Calculated properties

Compound & Space group & Case & Method & Result \\
\hline
ordered Zn$_{0.3}$Cd$_{0.5}$Hg$_{0.2}$Se$_{0.2}$Te$_{0.8}$ & No. 6 & - & PET-OMat-S (machine-learned potential) & ΔH$_{f}$ -0.41 eV/atom \\
CaPt$_{2}$B$_{2}$C & No. 139 & - & HSE12s & density of electronic states g(E) within roughly 0.4 eV on either side of the Fermi level 0.135 states/eV per atom \\
ordered GaP$_{0.125}$As$_{0.875}$ & No. 8 & Si dopant on a Ga site (SiGa) (site 2 of 8), substitution level 1/16 & DFT-r2SCAN & lattice constant a 26.08 Å; lattice parameter b 4.017 Å; unit cell dimension c 6.914 Å; average distance from the dopant site to its 4 nearest neighbors 2.404 Å; volumetric strain based on volume per atom 0.594 % \\
Sc9ZrIn2 & P4/mmm & - & DFT-r2SCAN & lattice constant a 4.520 Å; unit cell dimension c 13.85 Å \\
ordered Zr$_{0.2}$Ti$_{0.8}$ & No. 12 & - & DFT-PBEsol & density of electronic states g(E) within roughly 0.4 eV on either side of the Fermi level 1.528 states/eV per atom \\
W$_{4}$Mn$_{5}$Cr$_{3}$Ge$_{2}$Si$_{2}$ & No. 42 & - & DFT-r2SCAN & average volume per atom 12.5 Å³/atom \\
Sc$_{2}$Pt$_{4}$AlGe & No. 38 & (0 1 0) slab, 3.5 Å thick & optB88-vdW & work function 3.00 eV \\
SrPd$_{2}$Au$_{4}$ & No. 139 & neutral Sr vacancy (VSr), pure-element reservoirs, 28-atom supercell & DFT-PBEsol & E$_{f}$ 3.85 eV \\